Computed values

Compound, Case, Theory, Shortest bond distance r(C–Cl) [Å], Carbon–hydrogen bond length [Å], C-C internuclear distance [Å]
gaseous C2HCl3⁻, "doublet, anion of: trichloroethylene", ωB97X-D3(BJ), 1.713, 1.080, 1.314